hafnium(IV) telluride, ultrathin sheet by WC -> average DOS within approximately ±0.2 eV of the Fermi level 0.300 states/eV per atom